Computed values

Calculations on Ca12Si3GeO4 [Pmm2] with DFT (PBEsol) yield an energy of mixing from Ca3SiO and Ca3GeO in the Imma structure of 0.014 meV/atom.
With rSCAN, we obtain for Ca6SiGeO2 [Imm2] (remark: doubtful: it includes the strain energy of another functional's geometry) an energy of mixing from Ca3SiO and Ca3GeO in the Imma structure of -0.032 meV/atom.